First-principles data

formula & space group & case & theory & remark & result \\
\hline
HfRu2IrO8 & Immm & N substituting for O (next to 1 Hf and 2 Ru), 1 in 16 & DFT (PBE) & - & density of electronic states g(E) within roughly 0.4 eV on either side of the Fermi level 0.543 states/eV per atom \\
PtSeTe & P3m1 & - & r2SCAN meta-GGA & doubtful: it includes the strain energy of another functional's geometry & E_form -0.42 eV atom⁻¹ \\